Within rev-vdW-DF2, subsurface F interstitial in N-terminated ε-TaN(10-11) (adsorbate density 4.8 F nm⁻² (4/cell), lowest-energy position of the weakest-bound atom for depths from 2.15 to 4.3 Å, remaining adsorbates on the surface) is found to have a height of F relative to the top atomic plane of the clean surface of -3.90 Å, a nearest-neighbor F–Ta distance of 2.08 Å, a nearest-neighbor F–N distance of 2.35 Å, a distance between F and its nearest F neighbour in the adsorbed layer of 5.24 Å and a partial charge on F from Bader analysis of -0.76 e.

Within rev-vdW-DF2, atomic F on the Ru(0001) surface (the most weakly bound atom of an adsorbed layer of 5.2 F atoms/nm² (3 per cell), with the others left on the surface, most stable site) is found to have a height of F relative to the top atomic plane of the clean surface of 1.66 Å, a nearest-neighbor F–Ru distance of 2.27 Å, a distance between F and its nearest F neighbour in the adsorbed layer of 4.69 Å and a partial charge on F from Bader analysis of -0.64 e.